Simulation summary

Compound & Case & Functional & Remark & Activation barrier relative to the adsorbed state [eV] & Apparent activation energy (TS relative to the separated reactants) [eV] & Barrier for the back reaction of the adsorbed products [eV] & Maximum uphill energy along the full pathway through desorption, from any state to any later one [eV] \\
\hline
amorphous SiO$_2$ surface with an OH density of 4.1 nm⁻² & reaction O-H* + SiH3(NSi2H6) → O-SiH3* + disilazane (first ligand exchange), 1.45 nm² cell & rev-vdW-DF2//r2SCAN+rVV10 & r2SCAN+rVV10 missed its lab check on barriers; one patch of a glass that a learned potential made & 0.50 & -0.15 & 0.80 & 0.50 \\